According to r2SCAN, GaFeZnO<sub>4</sub> (Imma, #74) has a largest spin moment on one atom of 4.150 μB.